DFT results

MgBr₂ (R3̄m, No. 166) by GW (G0W0@PBEsol) -> computed bandgap energy 6.5 eV [lab value: MgBr2 (P-3m1): band gap 8.2 eV]
ordered ZrS₀.₅SeTe₀.₅ (P3m1, No. 156), uniaxial ε_[11̄00] = +2%, ε⊥ = 0 by r2SCAN+rVV10 -> computed bandgap energy 0.0 eV